First-principles data

formula	symmetry	system	theory	remark	result
TiSiO4 (titanium orthosilicate)	Cmmm	(010) surface plane, film thickness 6.3 Å	r²SCAN	-	electron affinity 6.2 eV
MgRhNiIn	F-43m	(110) surface, 8.8 Å film	r²SCAN	-	mean distance to the nearest neighbour 2.625 Å; distance between the film's outermost nuclei 7.019 Å; shortest distance between two atoms 2.529 Å
T′-lanthanum cuprate	I4/mmm	Br_{O} defect (6-fold site), site fraction 1/20	EV93	-	density of states within about 0.4 eV of the Fermi level 0.104 states/eV per atom
NiRhF6	P312	-	MACE-MPA-0 (machine-learned potential)	-	shear modulus (Hill average) 37.73 GPa; Young's modulus (Hill average) 91.14 GPa; elastic constant C11 96.30 GPa; elastic constant C12 29.28 GPa; elastic constant C13 30.33 GPa; elastic constant C33 95.25 GPa
RhCu3Ga3	P63/m	(0001) surface plane, film thickness 8.2 Å	GGA-PBEsol	-	work function 4.7 eV
V2MnBr6	C2/m	-	HSE12	not the ground state	magnetic moment 1.2 μB per atom
Ge2PN3	P21	-	r²SCAN	doubtful: the cell and its end members may not have kept one structure	energy of mixing from GeN2 and GeP2 in the Pa-3 structure 164.6 meV/atom
Lu2Si2O7	C2/m	Ba substituting for Lu, 1 in 6	vdW-DF-cx	doubtful: the moment doesn't fit the electron count, so bands are partly filled on this k-mesh	net spin moment of the cell 0.851 μB; largest spin moment on one atom 0.131 μB
Sr3Pd2Cd2	Immm	-	r²SCAN	-	calculated band gap 0.0 eV
ordered HgSe0.5Te0.5	Pmn21	-	GGA-PBEsol	-	volume 32 Å³ per atom
FeNi4	I4/m	-	GGA-PBEsol	-	longitudinal speed of sound in a polycrystal 6.285 km/s; transverse speed of sound in a polycrystal 3.359 km/s; elastic Debye temperature 509.4 K
In3AlSb4	R3m	P substituting for Sb (site 4 of 4), 1 in 16	GGA-PBEsol	-	substitution energy -0.1 eV